{"formula": "BaO₄", "sg": "C2/c, no. 15", "xc": "GGA-PBEsol", "N(E) within ~0.2 eV of EF [states/eV per atom]": 1.172, "isotropic shear modulus μ (Hill approximation) [GPa]": 14.06, "Hill-averaged Young's modulus [GPa]": 38.84, "VRH Poisson's ratio": 0.382, "longitudinal sound velocity vl (polycrystalline) [km s⁻¹]": 3.882, "transverse acoustic velocity vT in polycrystalline form [km s⁻¹]": 1.698}